crystal	space group	method	remark	result
BaSb2Bi	C2/m, No. 12	r2SCAN	-	highest phonon frequency at q = 0 for the cell used in the calculation 161.9 1/cm
ordered SrScIn0.5Ga0.5	Imma, No. 74	HSE06	-	highest phonon frequency at q = 0 for the cell used in the calculation 240.3 1/cm; mixing enthalpy with respect to P4/nmm SrScIn and P4/nmm SrScGa 5.231 meV/atom
K3Rh3Te5Se	Cm, No. 8	r2SCAN	-	highest phonon frequency at q = 0 for the cell used in the calculation 201.7 1/cm; mixing enthalpy with respect to R-3m KRhSe2 and R-3m KRhTe2 10.51 meV/atom
Ba2CrNbS4O2	I4/mmm, No. 139	HISS	not the ground state	highest phonon frequency at q = 0 for the cell used in the calculation 747.0 1/cm; highest spin moment of any atom 2.679 μ_B